compound; symmetry; case; functional; remark; result
RbLuS₂; No. 166; (0001) face, terminated by a half layer of Rb over S, from the bulk band edges; r²SCAN+rVV10; The ionisation energy lies outside the usual range, so it may be wrong; CBM depth below vacuum -1.02 eV
K2NiF4-type Ba₂ZrO₄; -; substitutional nickel impurity at the zirconium site; r²SCAN with HSE06 band edges; further charges may be stable; "number of unpaired electrons per defect of charge 0 0.00; number of unpaired electrons per defect of charge -1 1; number of unpaired electrons per defect of charge -2 2"
CuZn3InS5; P1; Zn on Cu's site, site 1a at 0.5 0.87 0.4; HSE06; further charges may be stable; "(0/+1) defect level above the top of the valence band 2.14 eV; (0/+1) defect level below the bottom of the conduction band 0.03 eV"
Sc4TeS2; Cmcm; -; r2SCAN; -; formation energy from the elements -1.59 eV/atom
ScGa; Cmcm; (010) surface, ending in Sc over Ga; r2SCAN; -; mean tensile surface stress (τ11 + τ22)/2 0.8 N/m
bixbyite scandium sesquioxide; -; substitutional carbon impurity at the oxygen site; r²SCAN with HSE06 band edges; -; number of unpaired electrons per defect of charge -2 0.00
CsSmSiS4; P212121; F on S's site, site 4a at 0.05 0.51 0.09; HSE06; 4f levels left out; "(−1/+1) defect level above the top of the valence band 2.89 eV; (−1/+1) defect level below the bottom of the conduction band 0.93 eV"
Y₂Ni₁₂P₇; No. 174; (112̄0) face, terminated by Y (out of Y₂P) over NiP and P; r2SCAN; -; workfunction 3.56 eV
GdₓY₁₋ₓTaO₄ (x = 0.875); No. 15; random solid solution; r2SCAN; -; "ΔH_mix 0.3 meV atom⁻¹; Ω (regular solution model) 0.018 eV per shared site; theoretical density 8.65 g/cm^3; excess volume relative to Vegard's law 0.0 %"
ZnAu₂F₈; No. 14; (010) face, terminated by F over AuF₂ (out of AuF₃), F (out of AuF₃) and Zn, from the bulk band edges; HSE06; -; E_vac − E_VBM 9.88 eV
AgMg₂InTe₄; No. 121; magnesium-on-silver antisite, under the most favorable growth conditions for the defect; r²SCAN+rVV10 with HSE06 band edges; further charges may be stable; "defect formation energy at the valence band maximum (q = +1) -0.89 eV; defect formation energy at the valence band maximum (q = -1) 3.20 eV"
AgMg₂AlTe₄; No. 121; -; r²SCAN+rVV10 with HSE06 band edges; -; "p-type Fermi-level pinning energy relative to the valence band maximum 0.62 eV; n-type doping limit (E_CBM − EF) 1.09 eV"